Calculated properties

magnesium indium gallium oxide (Mg3InGaO6) (space group R3m), -4.5% uniaxial strain along [0001] by MACE-MPA-0 (machine-learned potential) -> energy relative to the unstrained structure 12.16 meV atom⁻¹, axial stress under uniaxial loading (tensile positive) -6.825 GPa